Mg<sub>7</sub>Pb [P-6m2, No. 187]; MACE-MPA-0 (machine-learned potential) (remark: without LO-TO splitting); highest optical phonon frequency at Γ: 216 cm⁻¹
Hf<sub>2</sub>S<sub>8</sub>TiV [P-3m1, No. 164]; r2SCAN+D3(BJ); net spin moment: 0.1 μ_B/atom